DFT results

compound & symmetry & system & functional & remark & result \\
\hline
a-In–Ga–Zn–O with cation ratio In:Ga:Zn = 4:1:1 & - & O atom (bonded to 2 In and 1 Zn; to 3 In and 1 Zn without the defect; 1.96 Å from the defect) at interstitial H (charge +1; as a hydroxyl; nearest metals Zn at 2.3 Å, Ga at 2.5 Å, In at 2.6 Å, In at 3.4 Å and In at 3.4 Å) & LAK on r²SCAN geometries & such values missed their lab check; a learned potential made the glass; includes a lasting rearrangement of the glass & quadrupole coupling C_Q of ¹⁷O 2.93 MHz \\
C & Fd-3m & Sb on C's site, charge 0, spin 1/2, about C3v symmetry & HSE06 & the cell is far too small for this state & net spin on all the C atoms 0.94 electrons; net spin on all the Sb atoms 0.06 electrons \\
amorphous In-Zn-O with In:Zn = 1:2 & - & Zn atom (bonded to 3 O; to 4 O without the defect; 1.64 Å from the defect) at an O vacancy (charge 0; the missing O was bonded to 2 In and 1 Zn; nearest metals In at 1.6 Å, Zn at 1.6 Å, In at 2.1 Å, Zn at 2.9 Å and Zn at 3.2 Å) & LAK on r²SCAN geometries & such values missed their lab check; a learned potential made the glass & quadrupole coupling C_Q of ⁶⁷Zn -10.9 MHz \\
Te-doped AlSb (F-43m, 6.25% of Sb sites substituted, 1.1×10²¹ cm⁻³) & - & periodically repeated neutral impurity, at the pure host's r2SCAN+rVV10 lattice constants, SOC not included & HSE06 on r²SCAN geometries & this method missed its lab check & optical effective mass (undoped host with as many electrons in rigid bands) 0.386 m_e; unscreened plasma energy (undoped host with as many electrons in rigid bands) 1.96 eV \\